DFT (r2SCAN) run on Mo₃Al₂GeSi₃ in C2 finished: average interband ε₂ between 800 and 2500 nm = 10
DFT (r2SCAN) run on ZrNbGe₂Sb₂ in P4mm finished: average interband ε₂ between 800 and 2500 nm = 17
r²SCAN+rVV10 run on Y₄PI₅ in C2/m finished: average interband ε₂ between 800 and 2500 nm = 6.4
DFT (r2SCAN) run on YCu₄As₂ in P4₂/mnm finished: average interband ε₂ between 800 and 2500 nm = 15
DFT (r2SCAN) run on Zr4ReZn3 in P4/mmm finished: average interband ε₂ between 800 and 2500 nm = 28
DFT (r2SCAN) run on Ba₃Ge₄Si₂ in C2/m finished: average interband ε₂ between 800 and 2500 nm = 10
DFT (r2SCAN) run on La₃Ru₂Si₄ in C2/m finished: average interband ε₂ between 800 and 2500 nm = 31
DFT (r2SCAN) run on Ca₄Ir₈As₇ in P2₁/m finished: average interband ε₂ between 800 and 2500 nm = 24